Calculated properties

| compound | method | electron impact ionization threshold [eV] |
|---|---|---|
| 1.6 µm of Al2Ga2As3P, doped to 1e15 cm⁻³ | golden-rule ionisation rates on PBE orbitals with energies matched to HSE06 | 3.31 |